Computed values

r²SCAN run on interstitial hydrogen in low-density amorphous InGaZnO4 (4.75 g/cm³), charge -1, H bonded to an O whose In neighbours lie at 2.24, 2.25, 2.26 Å, next O at 2.17 Å from the H (remark: a learned potential made the glass; this method's wavenumbers just missed their lab check) finished: harmonic O–H bond-stretching wavenumber = 3561 cm^-1, bond length d(O-H) = 0.976 angstrom, Bader charge of the hydrogen atom = 0.62 e